Simulation summary

| crystal | symmetry | case | method | remark | result |
|---|---|---|---|---|---|
| B2 PdAl | Pm-3m | - | PET-OMat-S (machine-learned potential) | - | Voigt–Reuss–Hill shear modulus 50.62 GPa; modulus of elasticity (Hill average) 136.4 GPa; elastic stiffness constant C<sub>11</sub> 183.6 GPa; elastic stiffness constant C<sub>12</sub> 130.9 GPa; elastic stiffness constant C<sub>44</sub> 78.29 GPa; Hill-averaged Poisson ratio 0.347 |
| Zr2PtCo3Ge4 | P-4m2 | - | MACE-MPA-0 (machine-learned potential) | - | Voigt–Reuss–Hill shear modulus 43.65 GPa; modulus of elasticity (Hill average) 120.8 GPa; elastic stiffness constant C<sub>11</sub> 209.7 GPa; elastic stiffness constant C<sub>12</sub> 138.8 GPa; elastic stiffness constant C<sub>13</sub> 158.4 GPa; elastic stiffness constant C<sub>33</sub> 231.2 GPa |
| tetragonal F<sub>4</sub>KLu | P4/mmm, no. 123 | - | HSE06 | - | median energy of optical excitations 15.77 eV |
| orthorhombic AgCuN<sub>4</sub>P<sub>2</sub> | P222<sub>1</sub>, no. 17 | 2 + 2 superlattice | LDA | doubtful: it includes the strain energy of another functional's geometry | ΔE<sub>f</sub> -0.49 eV per atom |
| tetragonal CuRhTa | I4mm, no. 107 | - | r²SCAN | - | ρ 13.15 g/cm^3; mean nearest-neighbour (NN) spacing 2.669 Å; cell length a 3.275 Å; c lattice constant 8.180 Å; average distance between Cu and its 10 nearest neighbours 2.702 Å |
| tetragonal AgFeY<sub>2</sub> | P4/mmm, no. 123 | - | MVS | - | magnetization M 0.41 μ_B/atom |
| tetragonal CuTaTi | P4/nmm, no. 129 | - | PBEsol | - | near-Fermi-level density of states (DOS, window half-width ≈ 0.4 eV) 0.888 states/eV per atom |
| Ir2SnPb | P-6m2 | - | r²SCAN | - | ΔE<sub>f</sub> -0.04 eV per atom |